DD-PBE0 on HSE06 geometries gives Nb on the Hf site complexed with Si on the Hf site (NbHf–SiHf) in baddeleyite-type HfO2 (charge 0, spin 1/2, about C1 symmetry, nucleus: Hf with 7 O at 2.05 to 2.25 Å, 3.42 Å from the atom with the most spin) a N↑ − N↓ in the atom's Voronoi cell of 0.006 electrons.